r2SCAN+rVV10//rev-vdW-DF2 run on the reaction cyclo[CCH(O)CHCHCHCH2]* + O* → cyclo[CCH(O)CHCHCHCH]* + OH* on Rh(211) (remark: the same calculation in rev-vdW-DF2 missed its lab check; the slab's lower magnetic state isn't used) finished: E_a relative to separately adsorbed reactants = 1.43 eV
r2SCAN+rVV10//rev-vdW-DF2 run on the reaction CHCHCHC* + O* → CCHCHC* + OH* on Ru(10-11) (remark: the same calculation in rev-vdW-DF2 missed its lab check) finished: E_a relative to separately adsorbed reactants = 1.48 eV
r2SCAN+rVV10//rev-vdW-DF2 run on reaction MoCp2(NH)* + H* → MoCp(NH)* + CpH* on Mo/N-terminated β-Mo2N(001) (remark: the same calculation in rev-vdW-DF2 missed its lab check; the program warned about an electronic state; a lower path, on which other bonds change too, may exist) finished: E_a relative to separately adsorbed reactants = 1.52 eV
r2SCAN+rVV10//rev-vdW-DF2 run on the reaction hfac* + NH3* → Hhfac* + NH2* on Ir(111), Hhfac: hexafluoroacetylacetone (enol), hfac: hexafluoroacetylacetonate (remark: the same calculation in rev-vdW-DF2 missed its lab check; a lower minimum lies just before the saddle) finished: E_a relative to separately adsorbed reactants = 0.83 eV
rev-vdW-DF2 run on surface reaction WCl₆(ads) + AlH₂(ads) → WCl₅(ads) + AlH₂Cl(ads) on W(110) (remark: this method missed its lab check; only an estimate, as no saddle converged) finished: E_a relative to separately adsorbed reactants = 0.36 eV
rev-vdW-DF2 run on CH₃CCH₂ + O → CH₃CCH + OH reaction with all species adsorbed on Mo(110) (remark: this method missed its lab check; a lower path, on which other bonds change too, may exist) finished: E_a relative to separately adsorbed reactants = 1.26 eV
RPBE//rev-vdW-DF2 run on *NH₃ + *I → *NH₂ + *HI on the mixed Al/Sc-terminated Al₃Sc(111) surface finished: E_a relative to separately adsorbed reactants = 1.74 eV
RPBE//rev-vdW-DF2 run on the reaction Ti(C2H5)Cl3* + H* → TiCl3* + C2H6* on Al-terminated γ-TiAl(110) (remark: a much lower path may exist) finished: E_a relative to separately adsorbed reactants = 1.12 eV
RPBE//rev-vdW-DF2 run on reaction Cu(P(CH3)3)(Cp)* + O* → Cu(cyclo[CCHCHCHCH])(P(CH3)3)* + OH* on Cu(111) (remark: a lower minimum lies just before the saddle) finished: E_a relative to separately adsorbed reactants = 0.59 eV
rev-vdW-DF2 run on the reaction Al(CH3)2ClF* + RuF4* → Ru(CH3)F4* + Al(CH3)ClF* on Al-terminated RuAl(100) (remark: this method missed its lab check; the barrier may be too low, as DFT didn't follow the whole path) finished: E_a relative to separately adsorbed reactants = 0.94 eV
rev-vdW-DF2 run on reaction MoH2Cp2* + H* → MoHCp2* + H2* on Si-terminated Mo3Si(110) (remark: this method missed its lab check) finished: E_a relative to separately adsorbed reactants = 0.24 eV
RPBE//rev-vdW-DF2 run on step in which adsorbed AlH(CH₃)₂I and adsorbed TiI₃ react to give adsorbed Ti(CH₃)I₃ and adsorbed AlH(CH₃)I on Al-terminated Al₃Ti(110) (remark: a bond is so stretched that an adsorbate may be little more than its pieces) finished: E_a relative to separately adsorbed reactants = 0.86 eV